We ran DFT (LDA) on W3MoS4TeSe3 (space group Pm, #6) (remark: doubtful: it includes the strain energy of another functional's geometry) and found that its E_mix (ref. W3MoS4Se4 and W3MoS4Te4, both Pm) is 7.807 meV per atom.